{"compound": "C₉H₅N", "space_group": "P1̄", "system": "+1.5% biaxial strain in the (001) plane", "method": "HSE06+D3(BJ)", "calculated band gap E_g [eV]": 3.86}
{"compound": "Ir7Hg", "space_group": "Fm-3m", "system": "-1.5% biaxial strain in the (111) plane, other dimensions held", "method": "DFT (r2SCAN)", "calculated band gap E_g [eV]": 0.00}
{"compound": "Cd2Sn2ZnSe5", "space_group": "R3m", "system": "at 4.5 GPa", "method": "DFT-PBEsol", "calculated band gap E_g [eV]": 0.00}
{"compound": "Ba2UP2O10", "space_group": "C2/m", "system": "+1.5% biaxial strain in the (100) plane", "method": "DD-PBE0", "calculated band gap E_g [eV]": 6.29}
{"compound": "Fe₂BC₃", "space_group": "Fmm2", "method": "HSE12s", "remark": "doubtful: it relaxed to a cell whose proportions differ from the given one's by over 8%", "calculated band gap E_g [eV]": 0.00}
{"compound": "Nb₂TaIrO₈", "space_group": "Imm2", "method": "hybrid DFT (HSE06)", "calculated band gap E_g [eV]": 0.00}
{"compound": "CsYCl2Br2", "space_group": "R3m", "method": "GW (G₀W₀@PBE)", "calculated band gap E_g [eV]": 6.41}
{"compound": "Hf₄InC₂Sb", "space_group": "P6̄m2", "system": "at 7.5 GPa", "method": "hybrid DFT (HSE06)", "calculated band gap E_g [eV]": 0.00}
{"compound": "Cs₂TaOI₅", "space_group": "I4mm", "method": "rSCAN", "calculated band gap E_g [eV]": 1.13}
{"compound": "Cd₆S₂Se₃Te", "space_group": "Cm", "system": "-1.6% biaxial strain in the (001) plane", "method": "PBE0-1/3", "calculated band gap E_g [eV]": 2.41}
{"compound": "Co₃CuO", "space_group": "Pm3̄m", "method": "PBEsol+SOC", "calculated band gap E_g [eV]": 0.00}
{"compound": "UTi₂", "space_group": "Fd3̄m", "method": "HSE03", "calculated band gap E_g [eV]": 0.00}
{"compound": "UNi5", "space_group": "F-43m", "system": "+2% biaxial strain in the (001) plane", "method": "DFT (r2SCAN)", "calculated band gap E_g [eV]": 0.00}
{"compound": "CaGeBr6", "space_group": "Fm-3m", "system": "on the lattice of SrGeBr6", "method": "evGW0@r2SCAN", "calculated band gap E_g [eV]": 2.32}
{"compound": "alpha-Zn3P2", "space_group": "P42/nmc", "system": "+1.2% uniaxial strain along [001]", "method": "DFT (r2SCAN)", "calculated band gap E_g [eV]": 0.70, "experiment": "unstrained Zn3P2 (P42/nmc): band gap 1.5 eV"}
{"compound": "C₂₀H₁₄N₂O₈", "space_group": "P1̄", "system": "at 8 GPa", "method": "HSE06+D3(BJ)", "remark": "doubtful: the cell isn't fully relaxed", "calculated band gap E_g [eV]": 2.64}